When the breaking of the silicon–silicon bond in SiH2(OH)-SiH3 (a molecular model of silicon) by the F⁻ anion with the NH4⁺ cation in water (1 M pre-complexed etchant, +3 explicit H2O, associative route) is calculated with LC-ωPBE-D3(BJ)/SMD//B3LYP-D4 (remark: this method missed its lab check), the Gibbs free energy of the reactant complex relative to the separated reactants at 25 °C is 20.3 kJ/mol, the Gibbs energy of activation Δ‡G for TS1 measured from the isolated reactants (formation of the Si-F bond, 25 °C) is 48.0 kJ/mol, the G(first intermediate, adduct) − G(separated reactants) at 25 °C is 33.1 kJ/mol, the relative Gibbs energy of TS2 (Si-Si cleavage, 25 °C, separated reactants = 0) is 75.8 kJ/mol, the Gibbs free energy change at 25 °C from the separated reactants to the second intermediate, with the bond broken and a new group bonded to the central atom is 65.1 kJ/mol and the ΔG of the product complex vs. separated reactants (25 °C) is -68.5 kJ/mol.

We ran HISS + one-dimensional multiphonon theory with HSE06 coupling on a N_C-V_C pair in 4H-silicon carbide (C h site and C k site, spin polarization 0 μB at q=+1, 1 μB at q=0, metastable atomic arrangement at q=+1) (remark: other routes probably dominate; such values missed their lab check badly, and real capture can be far faster) and found that its σp (direct multiphonon, 300 K, q = 0) is 5.1e-21 cm².

We ran r²SCAN on an O atom (bonded to 2 Si at 1.63 Å and 1 La at 2.71 Å; bonded to the added La; 4.5 Å into the amorphous SiO2 from the electrode's outer plane) at La on Si's site (3.0 Å into the amorphous SiO2 from the electrode's outer plane) in a stack of a-SiO2 between two W(110) contacts (1.8 extra O/nm²) (remark: one small model of the interface; the stack has a lower, rebuilt form; includes a wider rearrangement of the stack; atoms move off their sites) and found that its Bader charge on O in the ground state is -1.69 e and its electron gain Δn at the core-hole site (bands within ~1 eV of EF) is 0.00.

When CdTe [F-43m] (in shear on (111) along [-1-12], other stresses relaxed) is calculated with r²SCAN (remark: this method missed its lab check; in r2SCAN an instability sets in before the peak), the ideal shear strength (ISS) taken as the first peak in true stress is 4.45 GPa and the theoretical shear strength normalised by the shear modulus is 0.423.

When an isolated Mn adatom on Cu(110) under 3% biaxial compressive strain is calculated with transition-state theory on r2SCAN+rVV10 (remark: not checked against measurements; the prefactor is assumed, and may be tenfold off), the adatom-surface atom exchange rate per path at 25 °C is 4.2e+09 s⁻¹, the adatom-surface atom exchange rate per path at 100 °C is 1.5e+10 s⁻¹ and the adatom-surface atom exchange rate per path at 250 °C is 6e+10 s⁻¹.

When a bilayer of ZrSSe (S-Zr-Se from the bottom) in AbC AcB stacking (sites lettered from the bottom, anions in capitals) is calculated with optB86b-vdW (remark: not checked against measurements), the VBM relative to the vacuum level above is -5.930 eV and the CBM energy referenced to the top-surface vacuum level is -5.351 eV.

We ran r2SCAN molecular dynamics on one impact of a neutral 50 eV Ar atom on amorphous SiO2 with 2.1 OSiMe3 and 2.1 OH per nm² (incident along the normal, on a line that passes 1.65 Å from H 1.5 Å above the top and 0.92 Å from O 1.2 Å below the top, slab at 0 K, depths below the host's highest atom, negative above it) (remark: the total energy wasn't well conserved; one trajectory, not a mean; a learned potential made the glass) and found that its net potential-energy increase ΔEp after 0.8 fs is -0.02 eV, its net potential-energy increase ΔEp after 5 fs is 0.03 eV, its net potential-energy increase ΔEp after 9.2 fs is 0.29 eV, its net potential-energy increase ΔEp after 13.4 fs is 0.98 eV, its net potential-energy increase ΔEp after 17.6 fs is 1.61 eV and its net potential-energy increase ΔEp after 21.9 fs is 2.52 eV.

We ran rev-vdW-DF2 on Al(iPr-amd) adsorbed on Al/Cu-terminated θ-CuAl2(101) (iPr-amd: N,N'-diisopropylacetamidinate) (remark: this method missed its lab check) and found that its formation energy w.r.t. Al(s) + CH4(g) + NH3(g) + H2(g) is 5.00 eV.

We ran HSE06 at r2SCAN's lattice on a F_O-La_Hf pair in zircon-type hafnium silicate (charge 0, Cs symmetry, local vibrational mode: the only one, mainly a stretch of Si-F, in a phonon gap) (remark: its lab check passed, but had no case like this) and found that its harm. freq. is 788 cm-1.

We ran transition-state theory with Eckart tunneling on r2SCAN-D4//ωB97X-D3(BJ) on the gas-phase abstraction Mo((CH3)3CN)2(N(CH3)2)2 + CH3 → Mo(CH3C(CH2)(CH3)N)((CH3)3CN)(N(CH3)2)2 + CH4 (remark: not checked against measurements) and found that its log₁₀ of the second-order rate constant (cm³ molecule⁻¹ s⁻¹) in the infinite-pressure limit at 100 °C is -17.8, its log₁₀ of the second-order rate constant (cm³ molecule⁻¹ s⁻¹) in the infinite-pressure limit at 200 °C is -17.1, its log₁₀ of the second-order rate constant (cm³ molecule⁻¹ s⁻¹) in the infinite-pressure limit at 300 °C is -16.5 and its log₁₀ of the second-order rate constant (cm³ molecule⁻¹ s⁻¹) in the infinite-pressure limit at 400 °C is -16.0.

When the band of the Ga-O stretch of OH bonded to Ga (one mode per cell) at the reacting site after the step O-Si(SiCl3)Cl2* + H2O → O-Si(SiCl3)Cl(OH)* + HCl (earlier: Si2Cl6 binds at O-H and loses Cl as HCl; SiCl3 = trichlorosilyl) on amorphous InGaZnO4 surface carrying 6.9 × 10¹⁴ OH/cm² (simulation cell of 1.2 nm²) is calculated with PBEsol (remark: not checked against measurements; one small patch, and a learned potential made the glass; another conformer than in r2SCAN+rVV10; the product may have lower forms; rough, from few k-points), the per-cell infrared absorption intensity summed over x and y in the surface plane is 12 km/mol.

We ran r²SCAN on GaAlAs2:Mg (P-4m2, [Mg] = 6.8×10²⁰ cm⁻³, 6.25% of Ga sites) (periodically doped ordered alloy, neutral impurities, r2SCAN cell parameters from before doping, excluding SOC) (remark: not checked against measurements) and found that its cell volume times rms matrix element of the dopant potential between valence states separated by 0.55 Å⁻¹ and lying 0.21 eV from the band edge is 9 eV Å³.

We ran optB88-vdW//rev-vdW-DF2 on MoF5(ads) → MoF4(ads) + F(ads) on Mo(110) at a H precoverage of 10.7 nm⁻² (A = 1.12 nm²) (remark: the same calculation in rev-vdW-DF2 missed its lab check on clean surfaces' barriers; an adsorbed state may be short-lived) and found that its transition-state energy relative to the adsorbed reactant is 0.21 eV.

When the bond scission step Ni(CH2CHCH2)2* → Ni(CH2CHCH2)(CH2CHCH)* + H* on the Ni/Si-terminated (111) facet of NiSi at an initial coverage of 5.2 Cl* per nm² (A = 1.16 nm²) is calculated with harmonic transition-state theory on RPBE//rev-vdW-DF2 (remark: the barrier may be too high, as the path starts above the reactants' lowest state; the layer rearranges into a higher form than its reference, and a lower one may exist; the search may have missed a lower arrangement of the layer; may be too fast, as any rise to the separated fragments isn't counted), the decadic logarithm of the reactive sticking coefficient at 300 °C in the absence of blocking by the layer is -22.7.

When the Langmuir–Hinshelwood step SiH4* + Cl* → SiH3* + HCl* on Cl-precovered (8.9 Cl per nm²), Si-terminated Mo3Si(110) (A = 1.35 nm²) is calculated with RPBE//rev-vdW-DF2 (remark: not checked against measurements; the layer rearranges into a higher form than its reference, and a lower one may exist), the ΔrE for separately adsorbed species is 0.61 eV.

When the point defect Hf_Re in rhenium [P6_3/mmc] is calculated with r²SCAN (remark: not checked against measurements), the solution energy of Hf relative to bulk Hf is 0.84 eV.

We ran r2SCAN+rVV10 on initially bare CoSi2(111), ending in a Si-Co-Si trilayer, after adsorbing 16.4 Br per nm² (1.10 nm² cell) (remark: a rebuilt layer, which a real surface needn't reach; from a provisional projection; r2SCAN+rVV10's magnetism here may be an artefact) and found that its mean Br-Si ICOHP for added Br bonded to 1 Si is -6.45 eV and its ⟨ICOBI⟩(Br–Si), added Br, CN_Si = 1 is 0.92.

We ran PBEsol on the B step (close-packed, with a triangular microfacet) on the (111) surface of cobalt [Fm-3m] (stepped (553) face without reconstruction, monolayer steps, 9.2 Å terrace width, mean of the 9-coordinate Co atoms counting bonds up to 2.94 Å) and found that its atomic shift from the bulk-truncated position perpendicular to the vicinal plane (positive toward the vacuum) is -0.04 Å, its average bond length change relative to bulk is -1.0 %, its centre of the occupied d band (εd − EF) is -2.09 eV and its magnetic moment on the atom is 1.71 μB.

When an O atom (bonded to 1 In and 3 Zn; to 1 In and 2 Zn without the defect; 3.79 Å from the defect) at an O vacancy (charge +2; the missing O was bonded to 2 In and 2 Zn; nearest metals Zn at 2.3 Å, Zn at 2.4 Å, In at 2.4 Å, In at 2.7 Å and Zn at 2.9 Å) in amorphous indium-zinc oxide (1:5 In:Zn) is calculated with r²SCAN (remark: not checked against measurements; a learned potential made the glass; without the cell's charged background, about 0.2 eV higher per unit of positive charge; with the core hole its sign may differ), the initial-state contribution to the O 1s binding energy shift from the average over O atoms in the defect-free film is 0.44 eV and the change in the atom's initial-state O 1s binding energy on introducing the defect is 0.52 eV.

When a C atom (bonded to 3 H and Si; one of 3 alike) of intact adsorbed SiMe3F on hydroxylated monoclinic HfO2(-111) surface (2.3 terminal OH/nm², 2.3 bridging OH/nm²) (surface concentration Γ = 0.76 nm⁻²) is calculated with r2SCAN ΔSCF on r2SCAN+rVV10 geometries (remark: its lab check passed, but had no case like this; at best metastable, as a reacted form is lower), the C 1s BE (vs. E_vac of the adsorbate-free surface, one-point calibration to experiment) is 290.04 eV.

We ran r2SCAN ΔSCF on a Si_N-Ti_Si pair in β-silicon nitride [P6_3/m] (charge +1, on the N site with 3 Si at 1.73 Å, atom: N with 2 Si at 1.71 Å and 1 Ti at 1.86 Å, 1.9 Å from the defect) (remark: such values missed their lab check) and found that its N 1s binding energy shift with respect to the corresponding site in the pristine bulk is -0.14 eV, its N 1s core-level shift with respect to the site-averaged pristine bulk value is -0.04 eV, its initial-state N 1s binding-energy shift with respect to the corresponding site in the pristine crystal is 0.29 eV and its screening contribution to the N 1s binding-energy shift with respect to the corresponding site in the pristine crystal is -0.43 eV.

When barium zirconate [Pm-3m] (cubic perovskite phase, loaded in tension along [111] under uniaxial-stress conditions) is calculated with r²SCAN (remark: past the first instability in r2SCAN), the length of the most stretched Ba–O bond at 37.5% tensile strain is 3.706 Å, the length of the most stretched Ba–O bond at 40% tensile strain is 3.759 Å, the length of the most stretched Ba–O bond at 42.5% tensile strain is 3.813 Å, the length of the most stretched Ba–O bond at 45% tensile strain is 3.867 Å, the length of the most stretched Ba–O bond at 47.5% tensile strain is 3.922 Å and the length of the most stretched Ba–O bond at 50% tensile strain is 3.977 Å.

When gas-phase Sb(N(CH3)2)3 + NH2 -> Sb(CH3NCH2)(N(CH3)2)2 + NH3 is calculated with transition-state theory with Eckart tunneling on ωB97M-V//ωB97X-D3(BJ), the log₁₀ of the second-order rate constant (cm³ molecule⁻¹ s⁻¹) in the infinite-pressure limit at 100 °C is -15.0, the log₁₀ of the second-order rate constant (cm³ molecule⁻¹ s⁻¹) in the infinite-pressure limit at 200 °C is -14.6, the log₁₀ of the second-order rate constant (cm³ molecule⁻¹ s⁻¹) in the infinite-pressure limit at 300 °C is -14.3 and the log₁₀ of the second-order rate constant (cm³ molecule⁻¹ s⁻¹) in the infinite-pressure limit at 400 °C is -14.1.

When Cr_i migration in molybdenum disilicide [I4/mmm] is calculated with RPBE on r2SCAN geometries (remark: not checked against measurements), the activation energy for migration within the (001) plane is 1.06 eV and the activation energy for migration in three dimensions is 1.42 eV.

When the intermediate in the aqueous cleavage of the Si-O bond of Si(OH)3-OH by OH⁻ with N(CH3)4⁺ (3 further explicit waters, etchant at 1 mol/L, its parts already together, associative path; at this point: adduct) is calculated with B3LYP-D4/C-PCM, the Si–O_LG distance (LG: leaving group) is 1.773 Å.

We ran LAK with a full core hole on r2SCAN geometries on an O atom (neighbours Ga at 1.86 Å (which has 4 O), Ga at 1.94 Å (6 O), In at 2.13 Å (6 O)) in amorphous indium-gallium oxide (1:5 In:Ga) (no defects, quench #8, broadening = 1 eV, energy calibrated to expt. ZnO peak) (remark: such values missed their lab check; a learned potential made the glass) and found that its O K-edge onset energy (σ = 0.25 Mb) is 531.97 eV, its normalized first moment of the O K-edge XAS spectrum over 528–548 eV is 538.82 eV, its X-ray absorption peak energy Ep (O K edge, 1st of 3 peaks) is 534.0 eV, its E_peak (O K-edge XAS, 2nd of 3 peaks) is 538.0 eV and its O K-edge absorption peak energy (3rd of 3 peaks) is 544.1 eV.

When the aqueous reaction HF + Sc(OH)2(NHScF2(H2O))(H2O) → Sc(OH)2(NH2)(H2O) + ScF3(H2O) (undissociated molecules at 1 mol/L in pure water, no explicit solvent) is calculated with LC-ωPBE-D3(BJ)/SMD//B3LYP-D4 (remark: checked against only a few measurements; the continuum hydrates HF too weakly), the Gibbs free energy of reaction at 25 °C is -114.2 kJ/mol.

When an O atom (of a hydroxyl; neighbours In at 2.20 Å (which has 5 O), In at 2.22 Å (5 O), In at 2.40 Å (6 O); H at 1.003 Å; 1.0 Å from the defect) at interstitial H (charge +1; as a hydroxyl; nearest metals In at 2.6 Å, Ga at 2.7 Å, In at 2.7 Å, In at 2.8 Å and In at 2.8 Å) in amorphous InGaZnO_x (In/Ga/Zn molar ratio 3/1/1) is calculated with r2SCAN with half a core hole (remark: such values missed their lab check; a learned potential made the glass), the chemical shift of the O K absorption edge onset vs. the same atom with the defect absent is 1.44 eV and the O K-edge NEXAFS centroid shift referenced to the same atom without the defect is 1.17 eV.

We ran r²SCAN on GaN (P63mc) with Zr on 6.25% of the Ga sites (2.7×10²¹ cm⁻³) (periodic array of neutral dopants, at the undoped r2SCAN lattice) (remark: not checked against measurements) and found that its direction-averaged linear strain of the lattice at zero stress is 1.068 %, its c-axis lattice strain upon cell relaxation is 0.983 %, its lattice strain ε⊥c for an unconstrained cell is 1.111 %, its Δa/a per unit doping concentration is 3.89 Å³ and its calculated band gap change due to dopant-induced lattice strain alone is -0.211 eV.

We ran HSE06 on r2SCAN geometries on a Zn atom (bonded to 4 O; 3.98 Å from the defect) at interstitial H (charge -1; as H on metal; nearest metals Zn at 1.6 Å, Zn at 1.7 Å, Ga at 2.8 Å, Ga at 3.3 Å and Zn at 3.4 Å) in amorphous gallium-zinc oxide (1:1 Ga:Zn) (remark: such values missed their lab check; a learned potential made the glass; usually not the lowest form at this charge; includes a lasting rearrangement of the glass) and found that its nuclear quadrupole coupling constant C_Q of ⁶⁷Zn is 15.1 MHz.

We ran r²SCAN on an In atom (neighbours O at 2.06, 2.09, 2.18, 2.24 and 2.28 Å; nearest metal Ga at 3.03 Å; 2.2 Å from the defect) at an O vacancy with one H 3.9 Å away (charge 0; as H on metal; the missing O was bonded to 1 In and 2 Ga; the metals nearest to the vacant site are Ga at 1.4 Å, In at 2.2 Å, In at 2.5 Å, In at 2.6 Å and In at 3.6 Å) in amorphous indium-gallium oxide (3:1 In:Ga) (remark: not checked against measurements; a learned potential made the glass; this method's Ga and In couplings were 30 to 70% too small in two measured radicals; the isotropic part lacks core polarization; this form is never the stable one in HSE06) and found that its A_iso(¹¹⁵In) is 456 MHz, its smallest-magnitude principal value of the ¹¹⁵In hyperfine tensor is 431 MHz, its intermediate-magnitude principal value of the ¹¹⁵In hyperfine tensor is 432 MHz and its strongest principal hyperfine coupling to the indium-115 nucleus is 505 MHz.

When Cr migration by the vacancy mechanism in ZrSi2 [Cmcm] (on Zr's site, paired with a vacancy of Zr, axes c < a < b) is calculated with RPBE on r2SCAN geometries (remark: not checked against measurements; may not be converged with the cell's size), the solute–vacancy binding energy (positive = attractive) is 0.14 eV.